First-principles data

derived from the RPA on the volume (on r²SCAN's orbitals) gives cubic Ir6NbTa [Fm-3m] a density calculated in the random-phase approximation of 20.03 g cm⁻³.